PBEsol on HSE06 geometries predicts that the Sb-N pair (Sb_Si–N_i) in elemental silicon (charge +1, spin 1/2, about Cs symmetry, nucleus: Si with 1 N at 1.73 Å and 2 Si at 2.29 Å, with the most spin) (remark: sensitive to the k-mesh; the isotropic part lacks core polarization) has a ²⁹Si a_iso of -89.7 MHz and a silicon-29 dipolar hyperfine coupling constant (A∥ − A_iso)/2 of -33.0 MHz.
PBEsol on HSE06 geometries predicts that a N interstitial defect in zinc-blende carborundum (3C polytype, charge 0, spin 1/2, about C2v symmetry, nucleus: Si with 4 C at 1.85 to 1.89 Å, 4.41 Å from the atom with the most spin, mean of 4 alike) (remark: the isotropic part lacks core polarization) has a ²⁹Si a_iso of -9.23 MHz and a silicon-29 dipolar hyperfine coupling constant (A∥ − A_iso)/2 of -1.23 MHz.
HSE06 predicts that interstitial O next to interstitial O in alpha-quartz SiO2 in P3221 (charge +1, spin 1/2, about C2 symmetry, nucleus: Si with 4 O at 1.60 to 1.64 Å, 2.75 Å from the atom with the most spin, mean of 2 alike) (remark: the isotropic part lacks core polarization) has a ²⁹Si a_iso of -0.47 MHz and a silicon-29 dipolar hyperfine coupling constant (A∥ − A_iso)/2 of -0.53 MHz.
HSE06 predicts that Si on N's site next to interstitial O in β-Si3N4 in P63/m (charge 0, spin 1/2, on the N site with 3 Si at a mean 1.74 Å, about C1 symmetry, nucleus: Si with 1 N at 2.07 Å and 1 Si at 2.27 Å, part of the defect and with the most spin) (remark: this charge is never the stable one; the isotropic part lacks core polarization) has a ²⁹Si a_iso of 19.2 MHz and a silicon-29 dipolar hyperfine coupling constant (A∥ − A_iso)/2 of -85.5 MHz.